cesium rubidium scandium fluoride (Cs2RbScF6) (Fm-3m, No. 225)
functional: DD-RSH-CAM
calculated band-gap energy: 12.79 eV